Calculated properties

With harmonic transition-state theory on RPBE//rev-vdW-DF2, we obtain for the reaction Rh(EtCp)(chd)* + H* → Rh(chd)* + EtCpH* on Rh(100) (EtCpH: 1-ethylcyclopentadiene, chd: 1,3-cyclohexadiene) (remark: the path may rise further; only an estimate, as no saddle converged) a log10 of the forward rate constant in s⁻¹ (200 °C, per site at unit coverages) of 11.3, a log10 of the forward rate constant in s⁻¹ (300 °C, per site at unit coverages) of 11.6, a log10 of the forward rate constant in s⁻¹ (400 °C, per site at unit coverages) of 11.9 and a log10 of the backward rate constant in s⁻¹ (300 °C, per site at unit coverages) of 3.2. Calculations on a pair made of scandium incorporated on the aluminum sublattice and zirconium incorporated on the aluminum sublattice in AlN (charge 0, spin 1/2, about C1 symmetry, nucleus: Sc with 4 N at 2.05 to 2.10 Å, part of the defect, 3.02 Å from the atom with the most spin) with PBEsol on HSE06 geometries (remark: transition-metal guests' couplings missed their lab check; the orbital term is left out, and may be large) yield an isotropic ⁴⁵Sc hyperfine coupling a of 11.6 MHz and an axial ⁴⁵Sc hyperfine coupling b (A∥ = a + 2b) of 27.6 MHz. With r2SCAN+rVV10, we obtain for aluminum at the coincidence interface joining Rh(111) to a graphene bilayer (most stable site, one solute atom per 0.81 nm², matched at 13:16 surface cells, rotated by 13.9°, graphene strained by -1.6% and -1.6%) (remark: an idealized interface, with no sites tried inside the graphene) a shortest Al-Rh distance from the solute of 2.60 Å, a Bader charge of the Al solute of 2.20 e and a Voronoi volume of the Al solute of 13.2 Å³. Calculations on an O vacancy near the interface between amorphous Al$_2$O$_3$ and monolayer MoS$_2$, Al$_2$O$_3$ on top (3.7 Å into the amorphous Al2O3 from interface 1, at a site bonded to 3 Al) with HISS (remark: one site in one model; shallow levels aren't counted; includes a wider rearrangement of the stack; the defect moves or rebonds away from this site; a lower structure may be missing) yield a stable charge across the gap of monolayer MoS2 of 2 e. Calculations on the ligand transfer F* + BI3 → I* + BFI2, which hands I to a top Al atom (originally bonded to 3 O and 3 F) on fluorinated α-Al$_2$O$_3$ (0001) surface with an F coverage of 15.3 nm⁻² (1.37 nm² cell) with HSE06-D3(BJ)//r2SCAN+rVV10 (remark: r2SCAN+rVV10 missed its lab check on barriers; a surface atom is also pulled from its site) yield an activation barrier (from the adsorbed state) of 2.87 eV, a transition-state energy (relative to the separated reactants) of 2.23 eV, a reverse barrier (from the adsorbed products) of 0.78 eV and an overall barrier (largest rise from any state to a later one, desorption included) of 2.87 eV. With ωB97M(2) with measured sublimation enthalpies and rev-vdW-DF2's formation energy of the solid, we obtain for the reaction TiCl$_4$(g) + 3 SiH$_3$CH$_3$(g) → TiSi(s) + 2 SiCl$_2$(g) + 3 H$_2$(g) + 3 CH$_4$(g), per TiCl$_4$ consumed (remark: the same calculation in ωB97M-V missed its lab check) a reaction enthalpy at 298 K of 1.72 eV. Calculations on a (111) superlattice of perovskite BaTiO3 and BaZrO3 (1 and 1 cation planes in turn, stress-free, space group Fm-3m, pseudocubic axes a ≤ b ≤ c, single domain at 0 K and fixed strain) with DFT (PBEsol) (remark: the same calculation in r2SCAN+rVV10 missed its lab check) yield a permittivity between fields of ±1 MV/cm (normal to the layers) of 112, a polarization induced by 1 MV/cm (normal to the layers) of 9.86 μC/cm² and an energy density stored at 1 MV/cm (normal to the layers) of 4.70 J/cm³. With ωB97X-D3(BJ), we obtain for the RhCl3···SiHCl3 precursor complex on the gas-phase silylation pathway to Rh(SiCl3)Cl2 + HCl (2S+1 = 1) a Rh-H distance (additional bond between the two reactants) of 1.53 Å, a Rh-H Mayer bond order (additional bond between the two reactants) of 0.63, a Rh-Cl distance (additional bond between the two reactants) of 2.56 Å, a Rh-Cl Mayer bond order (additional bond between the two reactants) of 0.38 and a total Hirshfeld charge on the first reactant's atoms of -0.36 e. Calculations on substitutional cadmium in cubic C in Fd$\bar{3}$m, #227 (net spin 1 μB at charge -1 and 0 μB at charge -2) with DD-r2SCAN (remark: such values missed their lab check) yield a vertical emission energy if radiative (electron capture at charge -1) of 1.82 eV, a vertical photoionization energy (electron release from charge -2) of 2.04 eV, a vertical emission energy if radiative (hole capture at charge -2) of 3.55 eV and a vertical photoionization energy (hole release from charge -1) of 3.76 eV. With optB88-vdW on rev-vdW-DF2 geometries, we obtain for an ordered monolayer of the alcohol C10H5F17O (R-OH → RO* + H*, R = 1H,1H,2H,2H-perfluorodecyl, H* on a surface anion) on bare rutile SnO$_2$(110) (3.11 molecules per nm², 2 per cell) (remark: not checked against measurements; sensitive to the slab's thickness) a reaction energy per molecule (from the uncoated surface and the gas, negative if favourable) of -2.87 eV. Calculations on a pair made of sulfur incorporated on the oxygen sublattice and a gallium interstitial in beta-Ga$_2$O$_3$ in C2/m, #12 (in its lowest form at each charge) with DFT (r2SCAN) (remark: not checked against measurements) yield a lowest principal value of the elastic dipole (positive if it expands the crystal) (charge +1, Fermi level at the valence band top) of 32.4 eV, a middle principal value of the elastic dipole (positive if it expands the crystal) (charge +1, Fermi level at the valence band top) of 36.5 eV and a highest principal value of the elastic dipole (positive if it expands the crystal) (charge +1, Fermi level at the valence band top) of 45.7 eV. With rev-vdW-DF2, we obtain for ruthenocene on clean Pd(111) (coverage 0.95 per nm², intact) (remark: the same calculation in r2SCAN+rVV10 missed its lab check; partly dissociated, with a bond stretched by over 18%) an adsorption energy (negative if bound) of -1.35 eV. With HSE06 ΔSCF, we obtain for an O atom (bonded to 3 Hf at 1.96 to 2.17 Å; 3.1 Å from the defect's centre; 5.8 Å into the amorphous HfO2 from the other interface) at an O vacancy (charge +2; 3.7 Å into the amorphous HfO2 from the interface) in a stack of HfO$_2$ on InGaZn$_4$O$_7$ (both amorphous) (remark: atoms' shifts narrowly missed their lab check; one small model of the interface; includes a wider rearrangement of the stack; atoms move off their sites; the defect has rebonded away from its first site) a core-level O 1s binding-energy shift (relative to the same atom without the defect) of 0.58 eV. With DFT (r2SCAN), we obtain for an O atom (bonded to 1 Ga and 2 Zn at 1.81 to 1.98 Å) in Ga-Zn-O in the amorphous phase (Ga:Zn at. ratio 1:2) (defect-free, quenched sample 3) (remark: such values missed their lab check; a learned potential made the glass; the sign means little, as η is near 1) a quadrupole coupling C_Q of ¹⁷O of 4.80 MHz and a field-gradient asymmetry η of 0.95. With hybrid DFT (HSE06), we obtain for cation-deficient wurtzite ZnO with 2.08% of cation sites vacant to compensate Sn on 2.08% of cation sites (stress-free, one quasi-random Zn46SnO48 cell, single domain) (remark: not checked against measurements) a piezoelectric constant e33 of 1.29 C/m², a piezoelectric constant e31 of -0.47 C/m², a piezoelectric constant e15 of -0.40 C/m² and a piezoelectric constant e31,f of a clamped film of -1.11 C/m². Calculations on W diffusion along the (21-31) twin boundary in hcp Ru with DFT (r2SCAN) (remark: this method missed its lab check) yield an energy of the substitutional W above the most stable state of W there of 0.00 eV, an energy of the pair of substitutional W and a vacancy on Ru sites above the most stable state of W there of 1.34 eV and an energy of the W interstitial or interstitialcy above the most stable state of W there of 1.71 eV.